DFT results

NiZr2Ge (space group P21/m, no. 11) | DFT-r2SCAN | CIE L* 73 | CIE a* 3 | CIE 1976 b* coordinate 2 | C*ab 4
Cr3Ir (space group Pm-3n) | DFT-r2SCAN | CIE L* 82 | CIE a* -1 | CIE 1976 b* coordinate 1 | C*ab 2
RuNiMoW (space group Pmmm, no. 47) | DFT-r2SCAN | CIE L* 83 | CIE a* 0.00 | CIE 1976 b* coordinate -2 | C*ab 2
Ni2ZrMg (space group P4/mmm, no. 123) | DFT-r2SCAN | CIE L* 72 | CIE a* 0.00 | CIE 1976 b* coordinate -1 | C*ab 1
SnGa6La2 (space group P-3m1, no. 164) | DFT-r2SCAN | CIE L* 85 | CIE a* 1 | CIE 1976 b* coordinate 4 | C*ab 4
Hf3Pd12Cu (space group P4/mmm) | DFT-r2SCAN | CIE L* 81 | CIE a* -2 | CIE 1976 b* coordinate -3 | C*ab 4
Y2TaMnSi2 (space group P-4m2) | DFT-r2SCAN | CIE L* 72 | CIE a* 1 | CIE 1976 b* coordinate -2 | C*ab 2
In2AgPt9 (space group P4/mmm, no. 123) | DFT-r2SCAN | CIE L* 85 | CIE a* -2 | CIE 1976 b* coordinate 6 | C*ab 6
Ag2LaCa (space group P4/mmm, no. 123) | DFT-r2SCAN | CIE L* 75 | CIE a* -1 | CIE 1976 b* coordinate 1 | C*ab 1
Hf2Al3C4 (space group P63/mmc) | DFT-r2SCAN | CIE L* 65 | CIE a* 1 | CIE 1976 b* coordinate -2 | C*ab 2
SnInNi (space group F-43m, no. 216) | DFT-r2SCAN | CIE L* 83 | CIE a* -10 | CIE 1976 b* coordinate -2 | C*ab 10
In4RuCa (space group Cmcm, no. 63) | DFT-r2SCAN | CIE L* 82 | CIE a* 0.00 | CIE 1976 b* coordinate 3 | C*ab 3
Sn2PdRuMg2Li2 (space group P-4m2, no. 115) | DFT-r2SCAN | CIE L* 72 | CIE a* 10 | CIE 1976 b* coordinate 13 | C*ab 17
Y4AsTeSe2 (space group P2/m) | r2SCAN+rVV10 | CIE L* 51 | CIE a* 20 | CIE 1976 b* coordinate 0.00 | C*ab 20
FeNi2Si (space group P4/mmm, no. 123) | DFT-r2SCAN | CIE L* 85 | CIE a* -3 | CIE 1976 b* coordinate 6 | C*ab 7
Au12Ba (space group I4/mmm, no. 139) | DFT-r2SCAN | CIE L* 82 | CIE a* 3 | CIE 1976 b* coordinate 15 | C*ab 15
Nb5Ru4Si4 (space group I4/m) | DFT-r2SCAN | CIE L* 82 | CIE a* -1 | CIE 1976 b* coordinate 5 | C*ab 5
Ag2Pd15La2 (space group R-3m, no. 166) | DFT-r2SCAN | CIE L* 79 | CIE a* 0.00 | CIE 1976 b* coordinate 0.00 | C*ab 1
Ga2Pd (space group Fm-3m, no. 225) | DFT-r2SCAN | CIE L* 84 | CIE a* 7 | CIE 1976 b* coordinate 15 | C*ab 16
GaAuV (space group P4/nmm, no. 129) | DFT-r2SCAN | CIE L* 78 | CIE a* 0.00 | CIE 1976 b* coordinate -2 | C*ab 2
In2AgY (space group P4/mmm, no. 123) | DFT-r2SCAN | CIE L* 83 | CIE a* -2 | CIE 1976 b* coordinate 1 | C*ab 2
Ga2Ru3Sc (space group P-3m1, no. 164) | DFT-r2SCAN | CIE L* 70 | CIE a* 5 | CIE 1976 b* coordinate -5 | C*ab 7
AuCuBa2P2 (space group P-6m2, no. 187) | r2SCAN+rVV10 | CIE L* 71 | CIE a* -2 | CIE 1976 b* coordinate 7 | C*ab 7
SnPd9Sc2 (space group P4/mmm, no. 123) | DFT-r2SCAN | CIE L* 81 | CIE a* -2 | CIE 1976 b* coordinate -6 | C*ab 6
SnRh4Y3 (space group R-3m, no. 166) | DFT-r2SCAN | CIE L* 70 | CIE a* 2 | CIE 1976 b* coordinate 3 | C*ab 4
TiNi6Al5 (space group Immm) | DFT-r2SCAN | CIE L* 75 | CIE a* 1 | CIE 1976 b* coordinate 2 | C*ab 2
NiAs-type titanium monoantimonide (space group P63/mmc, no. 194) | DFT-r2SCAN | CIE L* 74 | CIE a* -2 | CIE 1976 b* coordinate 1 | C*ab 2
Cr2IrC (space group R3m) | DFT-r2SCAN | CIE L* 85 | CIE a* -2 | CIE 1976 b* coordinate 0.00 | C*ab 2
Sc4PSe3 (space group Cmmm, no. 65) | DFT-r2SCAN | CIE L* 51 | CIE a* 12 | CIE 1976 b* coordinate -2 | C*ab 12
ZrFe4Ni (space group F-43m) | DFT-r2SCAN | CIE L* 82 | CIE a* 1 | CIE 1976 b* coordinate 6 | C*ab 7
Au3Mg4 (space group R-3m, no. 166) | DFT-r2SCAN | CIE L* 88 | CIE a* 0.00 | CIE 1976 b* coordinate -1 | C*ab 1
YScPdCu (space group Amm2) | DFT-r2SCAN | CIE L* 78 | CIE a* 1 | CIE 1976 b* coordinate 11 | C*ab 11